First-principles data

Task: estimate the r2SCAN result for a C–Be defect pair (C_N–Be_Al) in wurtzite aluminum nitride (space group P6_3mc) (most stable configuration of each charge state) (remark: the pair may not be bound; its two charges lie on unlike sites or axes; not checked against measurements).
Answer: charge-state transition level (-2/-1) referenced to the VBM 2.40 eV, pressure derivative of the (-1/-2) level position above the valence-band maximum 3 meV/GPa and pressure coefficient of the energy separation from the (-1/-2) level up to the CBM 39 meV/GPa

Q: What does PBEsol on HSE06 geometries give for Os replacing Ti (Os_Ti) in antiferrodistortive STO (charge 0, spin 1, about C1 symmetry, nucleus: O with 1 Ti at 1.93 Å, 1 Os at 2.00 Å and 4 Sr at 2.72 to 2.81 Å, 2.0 Å from the atom with the most spin) (remark: some of the distortion may be the host's own)?
A: The isotropic part of the ¹⁷O hyperfine tensor is 0.20 MHz, the ¹⁷O dipolar hyperfine coupling T (A∥ = a_iso + 2T) is -3.26 MHz, the ¹⁷O quadrupole coupling constant is -3.63 MHz and the net spin within the atom's Voronoi cell is 0.058 electrons.

Q: What does r²SCAN+rVV10//rev-vdW-DF2 give for the reaction Al(CH3)2Cl* → Al(CH3)2* + Cl* on Al/Sc-terminated Al3Sc(111) precovered with 8.6 CH3 per nm² (1.16 nm² cell) (remark: the same calculation in rev-vdW-DF2 missed its lab check on clean surfaces' barriers)?
A: The energy barrier for the surface reaction from the adsorbed initial state is 1.35 eV and the transition-state energy referenced to the vapor-phase reactant is 0.67 eV.

Q: What does transition-state theory on rev-vdW-DF2//r²SCAN+rVV10 give for the reaction F* + H* → HF(g) (recombinative desorption) at neighbouring atoms of two dimers in one row (Ge-F and Ge-H) on otherwise uncovered germanium (001) surface with 2×1 periodicity (2.56 nm² simulation cell) (remark: r2SCAN+rVV10 missed its lab check on barriers)?
A: The log10 of the rate constant in s⁻¹ at 300 °C is 1.4, the log10 of the rate constant in s⁻¹ at 400 °C is 3.1 and the log10 of the rate constant in s⁻¹ at 500 °C is 4.4.

Q: What does transition-state theory on r²SCAN+rVV10 give for the reaction Hf-O + H2S → Hf-SH + H-O of one molecule with one Hf-O bond in a-HfSiO4 (single site chosen for low TS energy, bond length: 2 Å, attacked Hf coordination: 6 O, leaving O coordination: 1 Si + 1 Hf, bond angle at that O: 164°) (remark: not checked against measurements; a learned potential made the glass; other bonds change too; the search is unsure in glasses with a metal; the attacked bond doesn't fully break; a higher saddle may lie on the way; no tunnelling or back reaction)?
A: The log10 rate coefficient (s⁻¹, molecule already at the bond, 400 °C) is 8.1, the log10 of the reaction rate per bond in s⁻¹ at 400 °C, in equilibrium with the gas at 1 bar is 6.9, the log10 rate coefficient (s⁻¹, molecule already at the bond, 900 °C) is 10.3 and the log10 of the reaction rate per bond in s⁻¹ at 900 °C, in equilibrium with the gas at 1 bar is 6.0.

Q: What does r2SCAN give for zinc-doped ZrO2 in the polar Pca2_1 phase, Zn on 3.12% of cation sites with compensating V_O on 1.56% of O sites (lattice-matched to the polar phase's (111) plane under -2% biaxial strain, own minimum-energy orientation, cation disorder from a single Zr31ZnO63 SQS) (remark: not checked against measurements)?
A: The energy above the polar Pca2_1 film is 0.0 meV per formula unit.

Task: estimate the r²SCAN+rVV10//rev-vdW-DF2 result for the bond-breaking step CH3OH* → CH3* + OH* on Ru(0001) with a pre-adsorbed PhEt layer of 1.3 nm⁻² (1.59 nm² cell, PhEt: ethylbenzene) (remark: not checked against measurements).
Answer: reaction energy with each species adsorbed separately -0.96 eV

Task: estimate the r2SCAN result for a Ga atom (bonded to 4 O; 3.45 Å from the defect) at two interstitial H from a split H2 (charge 0; as one H on metal and a hydroxyl; the metals nearest to either H are In at 1.8 Å, Ga at 2.3 Å, In at 2.7 Å, In at 2.7 Å and In at 2.8 Å) in amorphous In-Ga oxide (In:Ga = 1:1) (remark: such values missed their lab check; a learned potential made the glass).
Answer: C_Q(⁷¹Ga) 15.0 MHz and EFG asymmetry parameter η 0.37